| Compound | Space group | System | Method | Result |
|---|---|---|---|---|
| TiMoTe4 | P-6m2 | under +1.5% of biaxial strain in the (0001) plane | vdW-DF-cx | electronic density of states near the Fermi level (within about 0.4 eV) 0.392 states/eV per atom |
| ScNb2VB4 | Amm2 | Mn incorporated on the vanadium sublattice (Mn_V), 1 in 4 | r2SCAN | electronic density of states near the Fermi level (within about 0.4 eV) 0.425 states/eV per atom; spin polarization near EF 3.10 %; total magnetization of the cell 2.022 Bohr magnetons; maximum spin magnetic moment on a single atom 2.723 Bohr magnetons |
| SnCd2Se2Te | P3m1 | P incorporated on the Se sublattice (PSe) (next to 3 Cd and 3 Sn), 1 in 8 | PBEsol | electronic density of states near the Fermi level (within about 0.4 eV) 0.198 states/eV per atom |
| Zr3Ti10Mo2N15 | P1 | close pair | r2SCAN+SOC | electronic density of states near the Fermi level (within about 0.4 eV) 0.378 states/eV per atom |
| TaFe | Pm-3m | - | r2SCAN+rVV10 | electronic density of states near the Fermi level (within about 0.4 eV) 0.696 states/eV per atom; spin polarization near EF 51.57 %; maximum spin magnetic moment on a single atom 1.584 Bohr magnetons |
| TaWS3Te | P3m1 | Sb incorporated on the Ta sublattice (SbTa), 1 in 4 | rev-vdW-DF2 | electronic density of states near the Fermi level (within about 0.4 eV) 0.300 states/eV per atom |
| TiTa2Nb2N5 | C2/m | O incorporated on the N sublattice (ON) (next to 2 Nb, 3 Ta and 1 Ti), 20% O | LDA+U | electronic density of states near the Fermi level (within about 0.4 eV) 0.344 states/eV per atom |
| TaSnSe4 | P-3m1 | neutral Sn monovacancy (VSn), 24-atom cell | LDA | electronic density of states near the Fermi level (within about 0.4 eV) 0.634 states/eV per atom |
| MnGa4 | R-3m | Sn incorporated on the Ga sublattice (SnGa), 1 in 24 | PBEsol | electronic density of states near the Fermi level (within about 0.4 eV) 0.391 states/eV per atom; total magnetization of the cell 0.000 Bohr magnetons; maximum spin magnetic moment on a single atom 1.177 Bohr magnetons |
| TiSnS2Se2 | P3m1 | - | rev-vdW-DF2 | electronic density of states near the Fermi level (within about 0.4 eV) 0.169 states/eV per atom |
| TiNiSi2 | Pmmm | under +1.5% of biaxial strain in the (010) plane ({110} on the underlying tetragonal axes) | PBE | electronic density of states near the Fermi level (within about 0.4 eV) 0.520 states/eV per atom |
| Be5Hf | P6/mmm | neutral Be-on-Hf antisite, 54-atom cell | PBE | electronic density of states near the Fermi level (within about 0.4 eV) 0.250 states/eV per atom |